First-principles data

## Mg3Hf2TiPd6 (space group Cmmm)
DFT-PBEsol results
remark: doubtful: the cell and its end members may not have kept one structure
energy of mixing from MgHfPd2 and MgTiPd2 in the P4/mmm structure: 6.205 meV/atom